| crystal | method | remark | ε(0) |
|---|---|---|---|
| amorphous Ge20Se50Te30 | DFT-r2SCAN | a learned potential made the glass | 13.2 |